{"formula": "scandium platinum carbide (Sc₃PtC)", "sg": "#74", "xc": "r²SCAN", "g(EF) [per eV per atom]": 0.92}
{"formula": "calcium silver germanide (Ca₂AgGe)", "sg": "#123", "xc": "r²SCAN", "g(EF) [per eV per atom]": 0.35}
{"formula": "AcOsSi2", "sg": "P21/m", "xc": "r²SCAN", "g(EF) [per eV per atom]": 0.39}
{"formula": "Ti-Ir-Zn compound Ti₂Ir₃Zn₂", "sg": "#12", "xc": "r²SCAN", "g(EF) [per eV per atom]": 0.45}
{"formula": "Ni15RhGe4", "sg": "P4/mmm", "xc": "r²SCAN", "g(EF) [per eV per atom]": 0.68}
{"formula": "Mg-Mo-Ir compound MgMo₄Ir₅", "sg": "#123", "xc": "r²SCAN", "g(EF) [per eV per atom]": 0.50}
{"formula": "barium iron cobalt arsenide (BaFeCoAs₂)", "sg": "#119", "xc": "r²SCAN", "g(EF) [per eV per atom]": 0.39}
{"formula": "CoSi4", "sg": "I4/mmm", "xc": "r²SCAN", "g(EF) [per eV per atom]": 0.22}
{"formula": "lanthanum palladium copper silicide (LaPdCuSi₂)", "sg": "#119", "xc": "r²SCAN", "g(EF) [per eV per atom]": 0.36}
{"formula": "Hf-Pt-Zn compound Hf₃Pt₁₂Zn", "sg": "#123", "xc": "r²SCAN", "g(EF) [per eV per atom]": 0.42}
{"formula": "Fe-Au-Zn compound FeAuZn₆", "sg": "#123", "xc": "r²SCAN", "g(EF) [per eV per atom]": 0.37}
{"formula": "yttrium platinum zinc germanide (YPtZnGe₂)", "sg": "#119", "xc": "r²SCAN", "g(EF) [per eV per atom]": 0.20}
{"formula": "potassium platinum fluoride (K₆PtF₁₂)", "sg": "#148", "xc": "r²SCAN", "g(EF) [per eV per atom]": 0.67}
{"formula": "La-In-Ga compound La₂In₈Ga", "sg": "#123", "xc": "r²SCAN", "g(EF) [per eV per atom]": 0.40}
{"formula": "lanthanum scandium platinum germanide (La₂ScPt₃Ge₄)", "sg": "#115", "xc": "r²SCAN", "g(EF) [per eV per atom]": 0.39}
{"formula": "Ti₃CAs", "sg": "#63", "xc": "r²SCAN", "g(EF) [per eV per atom]": 0.46}
{"formula": "Sc-Pd compound Sc₃Pd", "sg": "#63", "xc": "r²SCAN", "g(EF) [per eV per atom]": 0.85}
{"formula": "La-Au-Al compound LaAu₅Al₂", "sg": "#71", "xc": "r²SCAN", "g(EF) [per eV per atom]": 0.36}
{"formula": "SrAu6Ga2", "sg": "C2/m", "xc": "r²SCAN", "g(EF) [per eV per atom]": 0.30}
{"formula": "Ca-Mn-Al compound CaMn₄Al₈", "sg": "#139", "xc": "r²SCAN", "g(EF) [per eV per atom]": 0.44}
{"formula": "Ca-Y-Ag compound CaY₅Ag₆", "sg": "#65", "xc": "r²SCAN", "g(EF) [per eV per atom]": 0.60}
{"formula": "Y-Ni-Pt compound Y₂NiPt", "sg": "#11", "xc": "r²SCAN", "g(EF) [per eV per atom]": 0.66}
{"formula": "zirconium platinum germanide (ZrPt₇Ge₂)", "sg": "#139", "xc": "r²SCAN", "g(EF) [per eV per atom]": 0.25}
{"formula": "Hf3Pd2CuZn3", "sg": "P-62m", "xc": "r²SCAN", "g(EF) [per eV per atom]": 0.69}
{"formula": "lanthanum gold germanide (La₃Au₂Ge₂)", "sg": "#12", "xc": "r²SCAN", "g(EF) [per eV per atom]": 0.86}
{"formula": "ordered Sr₀.₅Ca₀.₅Ge", "sg": "#26", "xc": "r²SCAN", "g(EF) [per eV per atom]": 0.32}
{"formula": "V-Pd-Au compound VPd₆Au", "sg": "#123", "xc": "r²SCAN", "g(EF) [per eV per atom]": 0.99}
{"formula": "Mn₃O₂F₆", "sg": "#7", "xc": "r²SCAN+U", "g(EF) [per eV per atom]": 0.016}
{"formula": "Pd3Pt3Ge2", "sg": "Pmmm", "xc": "r²SCAN", "g(EF) [per eV per atom]": 0.31}
{"formula": "Ca-Ag-Ga compound Ca₂Ag₁₂Ga₅", "sg": "#166", "xc": "r²SCAN", "g(EF) [per eV per atom]": 0.25}
{"formula": "SrPd2Sn4", "sg": "Pnma", "xc": "r²SCAN", "g(EF) [per eV per atom]": 0.41}
{"formula": "Ba-Zn-In compound BaZn₂In₂", "sg": "#139", "xc": "r²SCAN", "g(EF) [per eV per atom]": 0.40}